Calculated properties

PET-OMat-S (machine-learned potential) gives Mg4Ag2Au4InHg (P2/m) an enthalpy of formation of -0.39 eV per atom. vdW-DF-cx predicts that Al1 Ni1 Zn2 (P6₃/mmc, hexagonal) has a density of electronic states g(E) within roughly 0.2 eV on either side of the Fermi level of 0.249 states/eV per atom. MACE-MPA-0 (machine-learned potential) predicts that Fe2 Pt1 (P-3m1, trigonal) has a V/N of 13.6 A^3/atom. DFT (r2SCAN) predicts that Au1 Fe1 Y2 (P4/mmm, tetragonal) ((001) biaxial strain, ε = +1.5%) (remark: doubtful) has a magnetic moment of 0.50 μB per atom.